Calculated properties

LiSbS2 [No. 166]; QSGW with the vertex; bandgap Eg (QSGW + vertex) 1.56 eV; vertex-corrected QSGW direct band gap 1.61 eV